First-principles data

With optB86b-vdW, we obtain for tetragonal Ti3NiAgAl (space group #139) an electronic DOS in a window of about ±0.4 eV centered on the Fermi energy of 1.048 states/eV per atom. With HISS, we obtain for the (010) surface of Ti4W (space group P21/m) (4.6 Å film) a computed energy band gap of 0.00 eV. Calculations on orthorhombic Sc6MnGa5(001) surface (space group #71) (6.9 Å film) with HISS yield a WF of 4.15 eV. With r2SCAN, we obtain for tetragonal Rb2CoF4 (space group #139) a cell volume per atom of 16.6 A^3/atom. With vdW-DF-C09, we obtain for the (11-20) surface of Co3Ni (space group R-3m) (7.3 Å film) an electronic DOS in a window of about ±0.2 eV centered on the Fermi energy of 1.190 states/eV per atom, a spin polarization ratio near the Fermi energy of -77.68 % and a largest single-site spin moment (m_max) of 1.853 μ_B. Calculations on a neutral Fe vacancy in hexagonal CaFe2Ni3 (space group #191) (36-atom cell) with r2SCAN yield a mean outward relaxation of the nearest neighbours around the defect of -0.017 Å and a greatest distance moved by any host atom of 0.224 Å. With LDA, we obtain for a sheet of Sn2SSe3 (space group Pmn21) (2 layers) (remark: doubtful) an electron affinity χ of 5.30 eV. With optB88-vdW, we obtain for a (001)-oriented slab of Ba4PtP (about 10 Å thick (on the ordered crystal's own axes), with Au for the outermost Pt) a WF of 2.53 eV.